Calculated properties

formula, symmetry, functional, remark, result
TiMnOsAl, F-43m, r2SCAN+rVV10, -, "maximum atomic magnetic moment μ_max 3.16 μB; magnetisation μ0M 0.00 T; absolute value of the spin polarization at EF 0.00 %; lowest energy among non-FM spin configurations, referenced to FM -19 meV per magnetic atom"
antiperovskite Mn3PtN, Pm-3m, r2SCAN meta-GGA, -, "maximum atomic magnetic moment μ_max 3.39 μB; magnetisation μ0M 0.00 T; absolute value of the spin polarization at EF 0.00 %; lowest energy among non-FM spin configurations, referenced to FM -109 meV per magnetic atom"
KCaGd2Y3O5Cl6, Cm, HSE06 hybrid DFT, -, "maximum atomic magnetic moment μ_max 6.90 μB; magnetisation μ0M 0.00 T; lowest energy among non-FM spin configurations, referenced to FM -25 meV per magnetic atom"
SrIn2RuO6, P63, r2SCAN meta-GGA, the magnetic order is undecided, "maximum atomic magnetic moment μ_max 1.17 μB; magnetisation μ0M 0.18 T; lowest energy among non-FM spin configurations, referenced to FM 0.0 meV per magnetic atom"
Cu3FeO6, Ia-3, r2SCAN+U, -, "maximum atomic magnetic moment μ_max 3.51 μB; magnetisation μ0M 0.58 T; absolute value of the spin polarization at EF 100 %; lowest energy among non-FM spin configurations, referenced to FM 9 meV per magnetic atom"
BaCo2SnN2, P-1, r2SCAN meta-GGA, the magnetic order is undecided, "maximum atomic magnetic moment μ_max 2.03 μB; magnetisation μ0M 0.38 T; absolute value of the spin polarization at EF 23 %; lowest energy among non-FM spin configurations, referenced to FM 0.0 meV per magnetic atom"
La2CoSb4, P-4m2, r2SCAN meta-GGA, -, "maximum atomic magnetic moment μ_max 1.67 μB; magnetisation μ0M 0.00 T; absolute value of the spin polarization at EF 0.00 %; lowest energy among non-FM spin configurations, referenced to FM -34 meV per magnetic atom"
Mn5Al2Si3, P4/mmm, r2SCAN meta-GGA, -, "maximum atomic magnetic moment μ_max 3.45 μB; magnetisation μ0M 0.00 T; absolute value of the spin polarization at EF 0.00 %; lowest energy among non-FM spin configurations, referenced to FM -78 meV per magnetic atom"
Co3Ni4, I4/mmm, r2SCAN meta-GGA, -, "maximum atomic magnetic moment μ_max 2.00 μB; magnetisation μ0M 1.33 T; absolute value of the spin polarization at EF 61 %; lowest energy among non-FM spin configurations, referenced to FM 24 meV per magnetic atom"
V9Cr3Ni4, P-42m, GGA-PBEsol, -, maximum atomic magnetic moment μ_max 1.14 μB; magnetisation μ0M 0.12 T; absolute value of the spin polarization at EF 6 %
Fe18Al20Si, P2/m, r2SCAN meta-GGA, -, "maximum atomic magnetic moment μ_max 2.63 μB; magnetisation μ0M 0.00 T; absolute value of the spin polarization at EF 0.00 %; lowest energy among non-FM spin configurations, referenced to FM -30.8 meV per magnetic atom"
Na2CoFeO6, C2/m, r2SCAN meta-GGA, the magnetic order is undecided, "maximum atomic magnetic moment μ_max 2.11 μB; magnetisation μ0M 0.60 T; absolute value of the spin polarization at EF 100 %; lowest energy among non-FM spin configurations, referenced to FM 1 meV per magnetic atom"